DFT results

DFT (r2SCAN) run on orthorhombic V5Cu (010) (space group Cmmm), 18.0 Å film finished: electron work function = 4.79 eV
DFT (r2SCAN) run on orthorhombic Hf3Pt2PdZnIn2 (010) (space group Amm2), 12.9 Å film finished: electron work function = 4.30 eV
HSEsol run on AuCd-type MoPt (110), 8.1 Å film finished: electron work function = 4.57 eV
optPBE-vdW run on monoclinic HfVS2Se2 (space group Cm), 2D sheet, 1 layer (remark: doubtful) finished: electron work function = 5.83 eV
HSE12s run on tetragonal Ta2NbRu2Cu (110) (space group P4mm), 8.5 Å film finished: electron work function = 4.43 eV
DFT-LDA run on Cu2Sb2S5, 2D sheet finished: electron work function = 6.03 eV
DFT (r2SCAN) run on orthorhombic CrRh5 (010) (space group Cmmm), 22.4 Å film finished: electron work function = 4.93 eV
DFT (PBEsol) run on Pr2NBi (space group P4/nmm), (100) surface, 4.6 Å film finished: electron work function = 2.86 eV
MS-B86bl run on rhombohedral V2WMo2 (0001) (space group R-3m), 4.4 Å film finished: electron work function = 3.47 eV
DFT (PBEsol) run on TaZn8 (space group I4/mmm), (100) surface, 12.3 Å film finished: electron work function = 4.28 eV
DFT-LDA run on ScAgZn2 (space group Fm-3m), (110) surface, 9.0 Å film finished: electron work function = 4.17 eV
SG4 run on tetragonal CaMgCu (100) (space group P4/nmm), 12.7 Å film finished: electron work function = 3.18 eV
r²SCAN+rVV10 run on orthorhombic RuNiSi (001) (space group Pnma), 10.4 Å film finished: electron work function = 4.81 eV
r²SCAN+rVV10 run on Co2AgAl (space group P3m1), (11-20) surface, 5.4 Å film finished: electron work function = 4.25 eV
OFR2 run on monoclinic Ca8PtIn2 (001) (space group C2/m), 20.2 Å film finished: electron work function = 2.92 eV
r²SCAN+rVV10 run on tetragonal MgSc2Sn2 (100) (space group P4/mbm), 11.1 Å film finished: electron work function = 3.43 eV